First-principles data

We ran r²SCAN on Ti₂GeH (No. 140) and found that its volume is 12.5 Å³/atom.